Crystal & Method & Remark & Result \\
\hline
bilayer LuTe3 & r2SCAN+rVV10 & - & normal traction–separation stiffness 54.7 GPa/nm; in-plane interlayer spring constant per unit area (k$_∥$) 14.3 GPa/nm; gap between the layers' outermost nuclei 3.73 Å \\
bilayer bismuth & r2SCAN+rVV10 & this method failed a lab check: normal stiffness & normal traction–separation stiffness 59.6 GPa/nm \\
bilayer Cu2As4S3Cl2 & r2SCAN+rVV10 & this method failed a lab check: normal stiffness & normal traction–separation stiffness 63.6 GPa/nm \\
bilayer of Sr$_2$CoO$_2$Br$_2$ & r2SCAN+rVV10 & this method failed a lab check: normal stiffness & normal traction–separation stiffness 48.0 GPa/nm \\
bilayer of InSb$_2$S$_4$Cl & r2SCAN+rVV10 & this method failed a lab check: normal stiffness & normal traction–separation stiffness 87.8 GPa/nm \\
bilayer of Cr$_3$Se$_4$ & r2SCAN+rVV10 & - & normal traction–separation stiffness 56.7 GPa/nm; in-plane interlayer spring constant per unit area (k$_∥$) 19.0 GPa/nm; gap between the layers' outermost nuclei 3.01 Å \\
bilayer CoI2 & r2SCAN+rVV10 & this method failed a lab check: normal stiffness & normal traction–separation stiffness 37.8 GPa/nm \\
bilayer of SnSe$_2$ & r2SCAN+rVV10 & - & normal traction–separation stiffness 42.5 GPa/nm; in-plane interlayer spring constant per unit area (k$_∥$) 15.9 GPa/nm; gap between the layers' outermost nuclei 3.09 Å \\
bilayer of TaTe$_2$ & r2SCAN+rVV10 & - & normal traction–separation stiffness 70.0 GPa/nm; in-plane interlayer spring constant per unit area (k$_∥$) 28.3 GPa/nm; gap between the layers' outermost nuclei 2.79 Å \\
bilayer of CrBr$_3$ & r2SCAN+rVV10 & this method failed a lab check: normal stiffness & normal traction–separation stiffness 44.8 GPa/nm \\
bilayer of SbPO$_4$ & r2SCAN+rVV10 & this method failed a lab check: normal stiffness & normal traction–separation stiffness 116 GPa/nm \\
bilayer of YTe$_3$ & r2SCAN+rVV10 & - & normal traction–separation stiffness 53.3 GPa/nm; in-plane interlayer spring constant per unit area (k$_∥$) 14.5 GPa/nm; gap between the layers' outermost nuclei 3.73 Å \\
bilayer of ZnPSe$_3$ & r2SCAN+rVV10 & - & normal traction–separation stiffness 47.5 GPa/nm; in-plane interlayer spring constant per unit area (k$_∥$) 9.27 GPa/nm; gap between the layers' outermost nuclei 2.62 Å \\
bilayer of BaPSe$_3$ & r2SCAN+rVV10 & - & normal traction–separation stiffness 61.9 GPa/nm; in-plane interlayer spring constant per unit area (k$_∥$) 9.62 GPa/nm; gap between the layers' outermost nuclei 3.13 Å \\
bilayer of Ti$_5$P$_2$Te$_4$ & r2SCAN+rVV10 & - & normal traction–separation stiffness 40.3 GPa/nm; in-plane interlayer spring constant per unit area (k$_∥$) 13.4 GPa/nm; gap between the layers' outermost nuclei 3.43 Å \\
bilayer of Na$_2$Pt(OH)$_6$ & r2SCAN+rVV10 & this method failed a lab check: normal stiffness & normal traction–separation stiffness 169 GPa/nm \\
bilayer of MoCdTeO$_6$ & r2SCAN+rVV10 & this method failed a lab check: normal stiffness & normal traction–separation stiffness 117 GPa/nm \\
bilayer of TaOsS$_4$ & r2SCAN+rVV10 & - & normal traction–separation stiffness 73.2 GPa/nm; in-plane interlayer spring constant per unit area (k$_∥$) 21.3 GPa/nm; gap between the layers' outermost nuclei 2.56 Å \\
bilayer of MgGa$_2$Se$_4$ & r2SCAN+rVV10 & - & normal traction–separation stiffness 40.8 GPa/nm; in-plane interlayer spring constant per unit area (k$_∥$) 11.1 GPa/nm; gap between the layers' outermost nuclei 3.27 Å \\
bilayer of B$_2$S$_2$O$_9$ & r2SCAN+rVV10 & this method failed a lab check: normal stiffness & normal traction–separation stiffness 42.7 GPa/nm \\
bilayer WCu2Se4 & r2SCAN+rVV10 & - & normal traction–separation stiffness 54.7 GPa/nm; in-plane interlayer spring constant per unit area (k$_∥$) 23.0 GPa/nm; gap between the layers' outermost nuclei 2.60 Å \\
bilayer black P & r2SCAN+rVV10 & this method failed a lab check: normal stiffness & normal traction–separation stiffness 81.5 GPa/nm \\
bilayer of YGaI & r2SCAN+rVV10 & this method failed a lab check: normal stiffness & normal traction–separation stiffness 35.4 GPa/nm \\
bilayer of ZrI$_2$ & r2SCAN+rVV10 & this method failed a lab check: normal stiffness & normal traction–separation stiffness 41.0 GPa/nm \\
bilayer VOBr2 & r2SCAN+rVV10 & this method failed a lab check: normal stiffness & normal traction–separation stiffness 45.2 GPa/nm \\
bilayer of RuOCl$_2$ & r2SCAN+rVV10 & this method failed a lab check: normal stiffness & normal traction–separation stiffness 50.9 GPa/nm \\
bilayer of CrPSe$_3$ & r2SCAN+rVV10 & - & normal traction–separation stiffness 61.9 GPa/nm; in-plane interlayer spring constant per unit area (k$_∥$) 6.11 GPa/nm; gap between the layers' outermost nuclei 3.17 Å \\
bilayer of TaSe$_2$ & r2SCAN+rVV10 & - & normal traction–separation stiffness 67.2 GPa/nm; in-plane interlayer spring constant per unit area (k$_∥$) 21.8 GPa/nm; gap between the layers' outermost nuclei 3.10 Å \\
bilayer of CrO$_2$F$_2$ & r2SCAN+rVV10 & this method failed a lab check: normal stiffness & normal traction–separation stiffness 53.9 GPa/nm \\
bilayer MoCu2S4 & r2SCAN+rVV10 & - & normal traction–separation stiffness 53.8 GPa/nm; in-plane interlayer spring constant per unit area (k$_∥$) 18.4 GPa/nm; gap between the layers' outermost nuclei 2.61 Å \\
bilayer of V$_2$O$_5$ & r2SCAN+rVV10 & this method failed a lab check: normal stiffness & normal traction–separation stiffness 131 GPa/nm \\
bilayer CrCuP2Se6 & r2SCAN+rVV10 & - & normal traction–separation stiffness 49.6 GPa/nm; in-plane interlayer spring constant per unit area (k$_∥$) 11.1 GPa/nm; gap between the layers' outermost nuclei 3.40 Å \\